compound  symmetry  case  theory  remark  result
Au4Ni  I4/mmm, no. 139  -  r2SCAN meta-GGA  -  mass density 17.48 g cm⁻³; nearest-neighbor distance averaged over all atoms 2.739 Å; a-axis length 2.937 Å; cell length c 18.66 Å; mean distance between the nickel site and the 12 closest atoms 2.732 Å
GaAl3Mn3YO12  R-3, no. 148  parallel spins  SCAN+rVV10  -  computed bandgap energy 2.89 eV
YZr2Co3  P4/mmm  -  GGA-PBEsol  doubtful  DOS within ~0.2 eV of EF 0.941 states/eV per atom; largest atomic spin magnetic moment 0.619 μB
Cd4S3Te  Pm, no. 6  -  CAM-B3LYP  -  computed Eg^dir 3.842 eV